DFT results

We ran MACE-MPA-0 (machine-learned potential) on TaLaN2O (Fmmm) (started as C2/m) and found that its relative total energy (Fmmm phase taken as zero) is 0.000 meV atom⁻¹. When TaYN2O (P3_221) is calculated with DFT-PBEsol, the relative total energy (Fmmm phase taken as zero) is -1.68 meV atom⁻¹ and the harmonic mean of the directional hole effective masses is 0.695 m0. When FeCr2 (P-3m1) is calculated with LDA (VWN) (remark: doubtful: it includes the strain energy of another functional's geometry), the relative total energy (Fmmm phase taken as zero) is 48.90 meV atom⁻¹.